DFT results

At the transition-state theory on r2SCAN+rVV10 level, the reaction O-H* + [Cu(iPr-amd)]2 → O-Cu2(iPr-amd)* + HiPr-amd (first ligand exchange; iPr-amd = N,N'-diisopropylacetamidinato) on α-cristobalite SiO2(101) with 4.9 single silanols per nm² (1.63 nm² cell) (remark: this method missed its lab check on barriers; the products lie above the transition state) shows a log_10 k(100 °C) for barrier crossing by the adsorbed reactant (k in s⁻¹) of 7.3, a log_10 k(200 °C) for barrier crossing by the adsorbed reactant (k in s⁻¹) of 8.3, a log_10 k(300 °C) for barrier crossing by the adsorbed reactant (k in s⁻¹) of 9.0 and a log_10 k(400 °C) for barrier crossing by the adsorbed reactant (k in s⁻¹) of 9.5.